DFT results

Crystal & Symmetry & Case & Method & Remark & Result & experiment \\
\hline
Al$_{3}$MgRh$_{4}$ & I4$_{1}$/amd, No. 141 & - & PBEsol & - & formation energy -0.98 eV/atom & - \\
Al$_{2}$Ga$_{3}$InN$_{6}$ & R3, No. 146 & (11$\bar{2}$0)-plane biaxial strain: -1% & PBEsol & - & volume 11.5 Å³/atom & - \\
ClFH$_{8}$N$_{2}$ & F$\bar{4}$3m, No. 216 & 5 GPa & MS2 & - & electron effective mass 0.44 m_e & - \\
gray As & - & [11$\bar{2}$0] axis strained by +4.5%, remaining dimensions unchanged & rVV10 & - & density of states within about 0.2 eV of the Fermi level 0.116 states/eV per atom; energy relative to the unstrained cell 15.75 meV/atom; uniaxial stress, positive in tension 4.547 GPa & - \\
Co$_{2}$Ni$_{2}$PdPt$_{5}$ & P2/m, No. 10 & - & PBEsol & - & volume 13.3 Å³/atom & - \\
Ag$_{2}$Cl$_{6}$GaNa & R3, No. 146 & - & LDA & - & electron effective mass 0.37 m_e & - \\
CaO$_{6}$Pd$_{2}$Sr & Amm2, No. 38 & - & PBEsol & doubtful & hole mass (harmonic mean over directions) 2.206 m_e & - \\
O$_{3}$PbSr & Imma, No. 74 & - & BLYP & - & electron effective mass 0.43 m_e & - \\
B$_{4}$FeNi$_{7}$ & Cmm2, No. 35 & - & HSE06 & doubtful & shear modulus (Hill average) 106.4 GPa; Young's modulus (Hill average) 277.5 GPa; Poisson's ratio (Hill average) 0.304; longitudinal speed of sound in a polycrystal 6.855 km/s; transverse speed of sound in a polycrystal 3.637 km/s; elastic Debye temperature 586.7 K & - \\
Bi$_{2}$SSb$_{2}$Te$_{5}$ & R3m, No. 160 & - & HSE06+D3 & - & calculated band gap 0.76 eV & - \\
chalcopyrite CuAlS2 & I-42d & +0.5% biaxial strain in the (001) plane & HSE06 & - & lattice constant a 5.358 Å; lattice constant c 10.39 Å; density 3.443 g/cm³; mean distance to the nearest neighbour 2.279 Å; shortest distance from Cu to its first shell of neighbours 2.335 Å; longest distance from Cu to its first shell of neighbours 2.335 Å & unstrained CuAlS2 (chalcopyrite, I-42d): a = 5.336, c = 10.444 Å, density = 3.47 g/cm³ \\
Cd$_{3}$Mg$_{3}$SSe$_{5}$ & P3m1, No. 156 & - & vdW-DF-cx & - & electron effective mass 0.14 m_e & - \\